Calculated properties

Pb₃Y (111) surface in Pm3̄m, 11.3 Å thick layer / PET-OMat-S (machine-learned potential) / surface energy: 0.32 J/m²
In₂S₃ (0001) surface in R3̄c, 8.8 Å thick layer / DFT (LDA) (remark: doubtful: it includes the strain energy of another functional's geometry) / surface energy: 0.18 J/m²